| compound | space group | system | method | remark | result |
|---|---|---|---|---|---|
| gaseous Ir(CO)(PMe3)⁺ | - | singlet, cation of: carbonyl(trimethylphosphine)iridium | ωB97X-D3(BJ) | - | zero-point vibrational energy (ZPVE) 3.392 eV |
| a-In–Ga–Zn–O with cation ratio In:Ga:Zn = 5:1:3 | - | O atom (bonded to 4 In; to 3 In without the defect; 3.14 Å from the defect) at interstitial H (charge -1; as H on metal; nearest metals In at 1.9 Å, In at 2.1 Å, Ga at 2.2 Å, Zn at 3.0 Å and Zn at 3.1 Å) | r2SCAN meta-GGA | such values missed their lab check; a learned potential made the glass; usually not the lowest form at this charge | ¹⁷O C_Q 2.61 MHz; quadrupolar asymmetry parameter ηQ 0.10 |
| N on O's site in amorphous InGaZnO4 (cooled at 3 K/ps) | - | at an O site originally bonded to Zn at 1.96 Å, Ga at 2.02 Å, In at 2.19 Å, In at 2.26 Å | HISS | a learned potential made the glass; not checked against measurements, and a related check on crystals missed; one site in one model | (+1/-1) defect level below the bottom of the conduction band 1.36 eV; (+1/-1) defect level above the top of the valence band 2.04 eV |
| dehydrated a-SiO2 (strained, exposed Si sites, 1.4 free OH nm⁻²) | - | C atom (bonded to 3 H and O) of intact adsorbed SiMe3(OMe), coverage 0.69 per nm² | r²SCAN ΔSCF on r²SCAN+rVV10 geometries | not checked against measurements; one small patch, and a learned potential made the glass; the surface is metastable, as it has a lower form | core-level C 1s binding-energy shift (relative to C bonded to 3 H and O in gaseous SiMe3(OMe)) 1.06 eV; initial-state part of the C 1s shift (relative to C bonded to 3 H and O in gaseous SiMe3(OMe)) 1.88 eV; final-state (screening) part of the C 1s shift (relative to C bonded to 3 H and O in gaseous SiMe3(OMe)) -0.82 eV |
| a free-standing (112) film of 6 cation layers cut from anatase (I41/amd) TiO2 | - | with 3 HF taken up on each face per 29 Å² cell | LDA on r²SCAN+rVV10 geometries | not checked against measurements; some molecules are loosely bound and turn easily; sensitive to the arrangement of H | absolute vacuum-level difference between the two surfaces 0.01 eV |
| TiN(111), with a full layer of O in the places of the next N, and H on one O in three | - | (dimethylamino)trimethylsilane adsorbed, 0.93 nm² cell | r²SCAN+rVV10 | - | closest approach of the molecule's N to any surface H atom 1.49 Å; max. Δd/d0 of the molecule's Si-N bonds on adsorption 3 %; net QTAIM (Bader) charge of the adsorbed species 0.13 e |
| a free-standing (101) film of 4 cation layers cut from polar orthorhombic (Pca21) HfO2 | - | polar axis c, with 1 × (F⁻ added on the positive face and O replaced by F on the negative face) per 36 Å² cell | one-shot HSE06 on r²SCAN+rVV10 orbitals and geometries | not checked against measurements | specific surface energy (mean of both faces, relative to the crystal and free HF and H2O at 0 K) 0.99 J m⁻²; energy with respect to the bulk monoclinic (P21/c) phase and isolated HF and H2O molecules at 0 K 636.3 meV per cation; bulk energy of the parent phase with respect to monoclinic P21/c bulk 71.9 meV per cation; surface charge-pair formation energy E_f with respect to the clean film (per pair, HF in, H2O out, favorable if negative) -3.628 eV; IE shift vs. bare film (from bulk Ev, avg. of both faces) 1.14 eV |
| Mo(110) slab with a p(2×1) array of O adatoms in threefold-coordinated hollows (½ monolayer) | - | surface Mo atom (bonded to O and 10 Mo, and to C of the adsorbate; 1.1 Å below the adsorbate-free surface's top heavy atom; one of 2 alike) beside reacted AlMe2Cl (split into CH3AlCl (on Mo and O) and CH3 (on Mo)), coverage 0.89 per nm² | r²SCAN ΔSCF on r²SCAN+rVV10 geometries | its lab check passed, but had no case like this; other products may be lower | EB(Mo 3d5/2) (EF = 0, calibrated to one experimental line) 227.98 eV; molybdenum 3d5/2 core-electron binding energy shift (ΔCEBE) from the same level in the substrate 0.09 eV; initial-state contribution to the substrate-referenced molybdenum 3d5/2 binding-energy shift 0.28 eV; final-state term of ΔEB(Mo 3d5/2) relative to the substrate peak -0.19 eV |
| Ga–O bond cleavage in GaF2(H2O)-OGa(OH)2(H2O) (a cluster model of Ga2O3) by HF2⁻ in aqueous solution | - | 3 further explicit waters, etchant at 1 mol/L, a path on which the metal first binds the new group | LC-ωPBE-D3(BJ)/SMD//B3LYP-D4 | this method missed its lab check; includes the metal's uptake of water; the metal may hold too few waters; forms with a further bridge, which can be much lower, were left out | Gibbs free energy change from the separated reactants to the product complex at 25 °C -22.7 kJ/mol |
| Cu solute at the Σ3 (111)[1-10] STGB in fcc Al | - | one solute atom per 0.83 nm² | RPBE | only its sign in r2SCAN was checked against measurements | change in ideal work of separation per segregant atom, Rice-Wang thermodynamic model, segregant remaining at its as-fractured site (negative if embrittling) 0.07 eV |
| diamond-cubic germanium | Fd-3m, no. 227 | Ge_i, at the measured lattice, charge +1, spin 1/2, about Cs symmetry, nucleus: Ge with 4 Ge at 2.43 to 2.50 Å, 3.63 Å from the atom with the most spin | DD-PBE0 on HSE06 geometries | this charge is never the stable one; the isotropic part lacks core polarization | isotropic component of the germanium-73 hyperfine tensor -22.6 MHz; b(⁷³Ge) (hyperfine tensor with A∥ = a + 2b) -3.28 MHz |
| otherwise H-covered Si(110) | - | band of the Si-H stretch of SiH bonded to three Si (2 modes per cell) at the reacting site before the step SiH2Cl2(g) → SiHCl2* + H* (at two bonded surface atoms (bare Si and bare Si)), 1.3 nm² cell | DFT (PBEsol) | - | ω_harm (intensity-weighted mean) 2073 1/cm |